CsLiTlSb (space group R3m, No. 160) was studied in r2SCAN+rVV10, where its quadrupole coupling size (Li) equals 0.213 MHz, its highest NQR line (Li) equals 0.107 MHz, its field gradient Vzz (Tl) equals -5.36 ×10²¹ V/m², its field gradient's asymmetry (Tl) equals 0.00, its field gradient Vzz (Sb) equals 3.67 ×10²¹ V/m² and its field gradient's asymmetry (Sb) equals 0.00.
Sr₂Pt₄ZnAl₃ (space group P4̄m2, No. 115) was studied in DFT-r2SCAN, where its quadrupole coupling size (Zn) equals 10.1 MHz and its highest NQR line (Zn) equals 3.03 MHz.
Within r2SCAN+rVV10, CsKNbSeS₂ (space group P1̄, No. 2) is found to have a quadrupole coupling size (K) of 1.29 MHz, a highest NQR line (K) of 0.680 MHz, a field gradient Vzz (Nb) of -9.63 ×10²¹ V/m², a field gradient's asymmetry (Nb) of 0.69, a quadrupole coupling size (Nb) of 74.5 MHz and a highest NQR line (Nb) of 11.9 MHz.
Within DFT-r2SCAN, Sc8RuZn2 (space group C2/m) is found to have a quadrupole coupling size (Zn) of 11.6 MHz and a highest NQR line (Zn) of 3.38 MHz.
Sr₂Al₂Br (space group R3̄m, No. 166) was studied in r2SCAN+rVV10, where its quadrupole coupling size (Al) equals 2.87 MHz, its highest NQR line (Al) equals 0.861 MHz, its field gradient Vzz (Br) equals -3.89 ×10²¹ V/m², its field gradient's asymmetry (Br) equals 0.00, its quadrupole coupling size (Br) equals 29.1 MHz and its highest NQR line (Br) equals 14.5 MHz.
CrMn₂Ir (space group P4/mmm, No. 123) was studied in DFT-r2SCAN, where its quadrupole coupling size (Mn) equals 31.5 MHz and its highest NQR line (Mn) equals 8.97 MHz.
Within r2SCAN+U, BaCrSbO₆ (space group P312, No. 149) is found to have a quadrupole coupling size (Cr) of 44.7 MHz, a highest NQR line (Cr) of 22.3 MHz, a field gradient Vzz (Sb) of 1.77 ×10²¹ V/m², a field gradient's asymmetry (Sb) of 0.05, a quadrupole coupling size (Sb) of 23.2 MHz and a highest NQR line (Sb) of 6.96 MHz.
Y6MoSb2 (space group P-62m) was studied in r2SCAN+rVV10, where its quadrupole coupling size (Sb) equals 6.59 MHz and its highest NQR line (Sb) equals 1.98 MHz.
Within DFT-r2SCAN, MgZn₄Ga₄ (space group I4/mmm, No. 139) is found to have a quadrupole coupling size (Zn) of 2.57 MHz, a highest NQR line (Zn) of 0.759 MHz, a field gradient Vzz (Ga) of -2.12 ×10²¹ V/m², a field gradient's asymmetry (Ga) of 0.76, a quadrupole coupling size (Ga) of 8.77 MHz and a highest NQR line (Ga) of 4.79 MHz.
antiperovskite Gd₃AlC was studied in DFT-r2SCAN, where its quadrupole coupling size (Al) equals 0.666 MHz, its highest NQR line (Al) equals 0.200 MHz and its field gradient Vzz (C) equals 0.02 ×10²¹ V/m².
Within r2SCAN+rVV10, KNaHgI4 (space group P21/m) is found to have a quadrupole coupling size (Na) of 1.31 MHz and a highest NQR line (Na) of 0.666 MHz.
NbNiAu (space group C2/m) was studied in DFT-r2SCAN, where its quadrupole coupling size (Ni) equals 9.74 MHz and its highest NQR line (Ni) equals 4.96 MHz.
Within DFT-r2SCAN, LiScHfS4 (space group Imma) is found to have a quadrupole coupling size (Sc) of 5.01 MHz, a highest NQR line (Sc) of 1.05 MHz, a field gradient Vzz (Hf) of -6.71 ×10²¹ V/m², a field gradient's asymmetry (Hf) of 0.12, a quadrupole coupling size (Hf) of 547 MHz and a highest NQR line (Hf) of 117 MHz.
Sc5Mg2Pd2Au (space group P4/mbm) was studied in DFT-r2SCAN, where its quadrupole coupling size (Pd) equals 161 MHz and its highest NQR line (Pd) equals 44.3 MHz.
Sr₂Mg₃In₂ (space group C2/m, No. 12) was studied in DFT-r2SCAN, where its quadrupole coupling size (In) equals 161 MHz and its highest NQR line (In) equals 26.8 MHz.
SrPd₉Al₂ (space group I4₁/amd, No. 141) was studied in DFT-r2SCAN, where its quadrupole coupling size (Al) equals 6.34 MHz and its highest NQR line (Al) equals 1.88 MHz.
Within r2SCAN+rVV10, CsRbSiSeS2 (space group C2/m) is found to have a quadrupole coupling size (Rb) of 11.1 MHz, a highest NQR line (Rb) of 5.56 MHz, a field gradient Vzz (Si) of -3.35 ×10²¹ V/m², a field gradient's asymmetry (Si) of 0.80, a field gradient Vzz (Se) of 29.8 ×10²¹ V/m² and a field gradient's asymmetry (Se) of 0.19.
Within DFT-r2SCAN, Zn9GaAl2 (space group P4/mmm) is found to have a quadrupole coupling size (Al) of 0.436 MHz and a highest NQR line (Al) of 0.131 MHz.
SrGeV₂O₈ (space group C2/c, No. 15) was studied in DFT-r2SCAN, where its quadrupole coupling size (Ge) equals 11.8 MHz, its highest NQR line (Ge) equals 1.96 MHz, its field gradient Vzz (V) equals 1.48 ×10²¹ V/m², its field gradient's asymmetry (V) equals 0.71, its quadrupole coupling size (V) equals 1.86 MHz and its highest NQR line (V) equals 0.378 MHz.
Ba₂Pt₆ZnGe (space group C2/m, No. 12) was studied in DFT-r2SCAN, where its quadrupole coupling size (Zn) equals 30.0 MHz, its highest NQR line (Zn) equals 8.88 MHz, its field gradient Vzz (Ge) equals -10.4 ×10²¹ V/m², its field gradient's asymmetry (Ge) equals 0.60, its quadrupole coupling size (Ge) equals 49.1 MHz and its highest NQR line (Ge) equals 7.94 MHz.
Within r2SCAN+U, RbNa₇Co₂O₆ (space group C2/m, No. 12) is found to have a quadrupole coupling size (Co) of 46.2 MHz and a highest NQR line (Co) of 9.87 MHz.
MgNi₂O₄ (space group Pbcm, No. 57) was studied in r2SCAN+U, where its quadrupole coupling size (Ni) equals 7.02 MHz and its highest NQR line (Ni) equals 3.66 MHz.
Within DFT-r2SCAN, CuZnSe₂ (space group P3m1, No. 156) is found to have a quadrupole coupling size (Zn) of 0.584 MHz and a highest NQR line (Zn) of 0.175 MHz.
Within DFT-r2SCAN, BaIr₁₂B₆ (space group R3̄m, No. 166) is found to have a quadrupole coupling size (B) of 0.495 MHz and a highest NQR line (B) of 0.277 MHz.